monoclinic Al₄Ni₃(001) surface (C2/m), d_slab = 9.1 Å by AM05 => E_vac − E_F 4.20 eV